Computed values

Ce2Rb2Te5 (Cmce, orthorhombic); r²SCAN+rVV10; mean Bader charge on rubidium atoms 0.78 e; mean Bader charge on cerium atoms 1.66 e; mean Bader charge on tellurium atoms -0.98 e
B2BaLaO6 (R-3, rhombohedral); DFT (r2SCAN); mean Bader charge on barium atoms 1.69 e; mean Bader charge on lanthanum atoms 2.28 e; mean Bader charge on boron atoms 2.41 e; mean Bader charge on oxygen atoms -1.46 e
Pd4Se (P-421c); DFT (r2SCAN); mean Bader charge on palladium atoms 0.01 e; mean Bader charge on selenium atoms -0.05 e
CrO3Ti (P1, triclinic); r²SCAN+U; mean Bader charge on chromium atoms 1.85 e; mean Bader charge on titanium atoms 2.06 e; mean Bader charge on oxygen atoms -1.30 e
LiNiSnTm (F-43m, cubic); DFT (r2SCAN); mean Bader charge on lithium atoms 0.83 e; mean Bader charge on thulium atoms 1.36 e; mean Bader charge on nickel atoms -1.09 e; mean Bader charge on tin atoms -1.10 e
Ca2GaO6Ru (P2_1/c, monoclinic); DFT (r2SCAN); mean Bader charge on calcium atoms 1.61 e; mean Bader charge on gallium atoms 2.03 e; mean Bader charge on ruthenium atoms 2.11 e; mean Bader charge on oxygen atoms -1.22 e
In3O12Sb5 (I-43m, cubic); DFT (r2SCAN); mean Bader charge on indium atoms 2.02 e; mean Bader charge on antimony atoms 1.91 e; mean Bader charge on oxygen atoms -1.30 e
Al2GeMn3 (Cmmm, orthorhombic); DFT (r2SCAN); mean Bader charge on manganese atoms -0.11 e; mean Bader charge on aluminum atoms 0.74 e; mean Bader charge on germanium atoms -1.16 e